{"compound": "trigonal Ni2TiSi6", "space_group": "#164", "method": "DFT-PBEsol", "remark": "without LO-TO splitting", "ω_max(Γ) [cm⁻¹]": 412}
{"compound": "orthorhombic Ni4CoFe", "space_group": "#25", "system": "(110) slab, 8.0 Å slab", "method": "r2SCAN+rVV10", "remark": "doubtful: it includes the strain energy of another functional's geometry", "surface energy σ [J m⁻²]": 2.53}